Simulation summary

Crystal & Space group & System & Theory & Remark & Result \\
\hline
monoclinic HfNbSi$_{2}$O$_{7}$ & C2 & - & PBEsol+SOC & - & electronic DOS in a window of about ±0.4 eV centered on the Fermi energy 0.320 states/eV per atom \\
tetragonal ScTiZr$_{6}$Cu$_{4}$ & I4mm & under biaxial strain of -2.4% in the (001) plane & HSE & - & electronic DOS in a window of about ±0.4 eV centered on the Fermi energy 0.456 states/eV per atom; elastic strain energy 10.52 meV/atom; average of the two in-plane principal stresses (tension taken as positive) -3.730 GPa \\
FeRh2In & R-3m & +2% biaxial strain in the (0001) plane & r²SCAN & not the ground state & electronic DOS in a window of about ±0.4 eV centered on the Fermi energy 0.608 states/eV per atom; frequency of the highest optical mode at Γ in the computed cell 211.8 cm^-1; highest spin moment of any atom 3.574 μB; elastic strain energy 12.14 meV/atom; average of the two in-plane principal stresses (tension taken as positive) 6.354 GPa \\
cubic Ge$_{3}$P$_{4}$ & Fd$\bar{3}$m & - & r2SCAN+SOC & - & electronic DOS in a window of about ±0.4 eV centered on the Fermi energy 0.459 states/eV per atom \\